AM05 run on Ti-Nb-Al compound TiNbAl₆ (P4/mmm) (remark: doubtful: it includes the strain energy of another functional's geometry) finished: energy of mixing from TiAl3 and NbAl3 in the Pm-3m structure = 0.167 meV/atom